{"formula": "rhombohedral B6AlP5As2", "sg": "R3m, No. 160", "xc": "r2SCAN", "average volume per atom [Å³/atom]": 13.2}
{"formula": "TaWS2Se2", "sg": "P3m1", "xc": "rVV10", "average volume per atom [Å³/atom]": 20.7}